r2SCAN, with faces that a learned potential relaxed and DFT didn't gives Ba3La4O9 (R3) a 5 nm particle formation energy from slabs optimized with a machine learning potential rather than DFT of -3.141 eV per atom. r2SCAN+rVV10, with faces that a learned potential relaxed and DFT didn't gives Y5InSe4 (I4/m) (face: (0 0 1)) a 5 nm particle formation energy from slabs optimized with a machine learning potential rather than DFT of -1.592 eV per atom. r2SCAN+U+rVV10, with faces that a learned potential relaxed and DFT didn't gives nickel selenate (NiSeO4) (Cmcm) a 5 nm particle formation energy from slabs optimized with a machine learning potential rather than DFT of -0.899 eV per atom. r2SCAN, with faces that a learned potential relaxed and DFT didn't predicts that C5N6 (P3221) has a 5 nm particle formation energy from slabs optimized with a machine learning potential rather than DFT of 0.566 eV per atom. r2SCAN, with faces that a learned potential relaxed and DFT didn't predicts that Fe6Ga (C2/m) has a 5 nm particle formation energy from slabs optimized with a machine learning potential rather than DFT of 0.160 eV per atom. r2SCAN+rVV10, with faces that a learned potential relaxed and DFT didn't gives Ag2HgSnTe4 (I-42m) (face: (0 0 1)) a 5 nm particle formation energy from slabs optimized with a machine learning potential rather than DFT of -0.041 eV per atom. r2SCAN, with faces that a learned potential relaxed and DFT didn't gives NdMnO4 (I4_1/amd) a 5 nm particle formation energy from slabs optimized with a machine learning potential rather than DFT of -2.496 eV per atom. r2SCAN, with faces that a learned potential relaxed and DFT didn't gives CaLu2O4 (Pnma) a 5 nm particle formation energy from slabs optimized with a machine learning potential rather than DFT of -3.492 eV per atom.